Computed values

Compound  Symmetry  Functional  Magnetization M [μB per atom]
ScP2O2N3  P21/c  DFT (r2SCAN)  0.00